| Compound | Space group | Theory | Width of hyperbolic range [eV] | Mean interband ε2 from 800 to 2500 nm |
|---|---|---|---|---|
| orthorhombic Y6Cu5Ag | Cmmm, orthorhombic | r2SCAN | 0.00 | 29 |
| orthorhombic SrAg2AlS4 | I222, orthorhombic | r2SCAN | 0.00 | 5.6 |
| tetragonal Sc5IrZn4 | P4/mmm, tetragonal | r2SCAN | 0.00 | 11 |
| hexagonal CaRh3Ga2 | P6/mmm, hexagonal | r2SCAN | 0.00 | 38 |